Computed values

ScMnAl [#74] / r²SCAN / formation energy -0.40 eV per atom
Sc₂ZrC₂ [#166] / r2SCAN+rVV10 (remark: the magnetic order is undecided) / net magnetic moment 0.05 μB per atom
potassium tetrachlorostannate(II) [#9] / derived from HSE06, and from the study of self-trapping (r2SCAN+rVV10, with the carrier's self-interaction removed) / calculated band gap less the depth of the self-trapped hole's level 2.11 eV
BaSr2Sc6Zr6Sb6S3 [Immm] / r²SCAN / formation energy -1.20 eV per atom
Pt₄InSb₃ [#194] / revTPSS / density 12.74 g/cm³ / states at Fermi level 0.45 per eV per atom
Mg₂PN₃ [#36] / r²SCAN / net magnetic moment 0.00 μB per atom
Ba₂ThSb₂O [#71] / r2SCAN+rVV10 / net magnetic moment 0.00 μB per atom
Ni₉O₁₄ [#2] / r2SCAN+U / density 5.33 g/cm³ / energy above competing phases 63 meV/atom